Computed values

Crystal & Symmetry & System & Method & Remark & ω$_{max}$(Γ) [cm^-1] \\
\hline
yttrium ruthenium phosphide (YRu$_2$P$_2$) & I4/mmm, No. 139 & - & r²SCAN & without LO-TO splitting & 415 \\
Hg2 O1 S1 & Cm, No. 8 & - & r²SCAN & without LO-TO splitting & 446 \\
Al2 In2 N1 P3 & Amm2, No. 38 & - & r²SCAN & without LO-TO splitting & 589 \\
Ga2AlB2Sb5 & R3m & - & r²SCAN & without LO-TO splitting & 569 \\
Mo3S3Se2Te & P3m1 & +1.6% uniaxial strain along [1-100] & rVV10 & without LO-TO splitting & 418 \\
As2 Bi1 Y3 & P$\bar{3}$m1, No. 164 & (0001) in-plane biaxial strain of -1.6% & PBEsol & without LO-TO splitting & 205 \\
rubidium potassium lithium selenide (RbKLi$_2$Se$_2$) & P4mm, No. 99 & +3% (110) biaxial strain, out-of-plane dimension fixed & LDA & without LO-TO splitting & 360 \\
Y2BiO2 & I4/mmm & - & r²SCAN & without LO-TO splitting & 537 \\